First-principles data

With r2SCAN+rVV10, we obtain for the (010) surface of Sr5In2P6 (Pbam) (ending in half a plane of Sr over Sr and P) a work function of 2.7 eV. Calculations on cubic spinel germanium nitride with r2SCAN meta-GGA yield a volume of 10 Å³/atom. Calculations on Ni on Cd's site in Ag2CdSiTeSe3 (Cm) (in the growth that favours it most) with r2SCAN+rVV10 with HSE06 band edges yield a formation energy with Fermi level at valence band top (charge +1) of 0.94 eV, a formation energy with Fermi level at valence band top (charge 0) of 0.71 eV, a formation energy with Fermi level at valence band top (charge -1) of 1.52 eV and a formation energy with Fermi level at valence band top (charge -2) of 3.52 eV. With PBE0, we obtain for Mg on Zn's site next to a vacancy of In in InGaZnO4 (P2/m) (an ordered alloy) (remark: Mg_Zn–v_In(-3) can rearrange into a lower defect; Mg_Zn–v_In can rearrange into a lower defect) a binding energy (positive if they attract) (Mg_Zn(0) + v_In(-3) → Mg_Zn–v_In(-3)) of -0.04 eV.